DFT results

the aqueous cleavage of the Si-H bond of Si(SiH3)3-H (a cluster model of silicon) by F⁻, 6 further explicit waters, etchant at 1 mol/L, associative path
functional: ωB97M-V/C-PCM//B3LYP-D4
remark: this method missed its lab check; the change with temperature is unreliable
log10 of the Eyring rate per bond in s⁻¹ (80 °C, 1 mol/L of etchant): -6.0